Simulation summary

At the LDA level, cubic BiCaLi [F-43m] shows a V/N of 29.3 Å³ per atom.